First-principles data

We ran DFT-PBEsol on K2NaCrF6(110) (Fm-3m) (11.7 Å thick film) and found that its valence band maximum below the vacuum level is 4.38 eV.

We ran DFT-r2SCAN on a neutral missing Se atom (VSe) (4-fold site) in a sheet of ScSe2 (supercell size: 36 atoms) and found that its valence band maximum below the vacuum level is 6.18 eV.

When Sn2Si5(001) (C2/m) (9.2 Å film with H-terminated surfaces) is calculated with DFT-r2SCAN, the valence band maximum below the vacuum level is 4.70 eV.

When K2HOBr(100) (P2_1/m) (6.3 Å thick film) is calculated with DFT-HSE06, the valence band maximum below the vacuum level is 5.54 eV.